a freestanding (110)-oriented rutile TiO2 (P42/mnm) film 6 cation layers thick (bare 2×1 supercell of 38 Å² with 1 Zr substituting for Ti, dopants in the surface cation layer) was studied in LDA on r²SCAN+rVV10 geometries (remark: the same calculation in r2SCAN+rVV10 missed its lab check), where its segregation energy from the film's middle (negative if favorable) equals 0.046 eV per Zr.